Computed values

δ-AuSn [P63/mmc], at 4 GPa by revTPSS → near-Fermi-level density of states (DOS, window half-width ≈ 0.2 eV) 0.316 states/eV per atom, average Fermi velocity 11.27 10⁵ m/s
Ag [Im-3m] by PBE → near-Fermi-level density of states (DOS, window half-width ≈ 0.2 eV) 0.284 states/eV per atom, average Fermi velocity 13.85 10⁵ m/s, second-order elastic constant C11 84.99 GPa, second-order elastic constant C12 93.39 GPa, second-order elastic constant C44 57.13 GPa
MnFeNi [P3m1] by r2SCAN → near-Fermi-level density of states (DOS, window half-width ≈ 0.2 eV) 1.191 states/eV per atom, average Fermi velocity 2.919 10⁵ m/s
Na [#229] by PBE → near-Fermi-level density of states (DOS, window half-width ≈ 0.2 eV) 0.457 states/eV per atom, average Fermi velocity 10.88 10⁵ m/s, VRH shear modulus G 2.80 GPa, Hill-averaged Young's modulus 7.49 GPa, second-order elastic constant C11 8.69 GPa, second-order elastic constant C12 7.19 GPa [measured: shear modulus = 2.53 GPa, Young's modulus = 6.8 GPa (bcc, 298 K), C11 = 7 GPa (bcc, single crystal, 298 K), C12 = 6.1 GPa (single crystal, 300 K)]